Q: What does PET-MAD-S 1.6 (machine-learned potential) give for an Al substitutional on Nb (Al_{Nb}) (site 3 of 3) in 4H-niobium(IV) selenide (P-6m2) (1 in 12) (remark: doubtful: it includes the strain energy of another functional's geometry)?
A: The substitution energy is 2.04 eV.

Task: estimate the rigid-ion Morse (force field) result for monoclinic SrCa₃Zn₄O₈ (Pm).
Answer: bulk modulus 83 GPa

Q: What does r²SCAN+rVV10 give for a neutral Cr vacancy (site 1 of 3) in Cr3HfTi2N6 (P3m1) (48-atom cell)?
A: The density of states within about 0.4 eV of the Fermi level is 0.263 states/eV per atom, the spin polarisation near the Fermi level is -10.44 %, the net spin moment of the cell is 27.79 μB and the largest spin moment on one atom is 2.507 μB.

Task: estimate the DFT (PBEsol) result for monoclinic HgIn₂PbBr₄ (C2/m).
Answer: energy of formation -0.73 eV per atom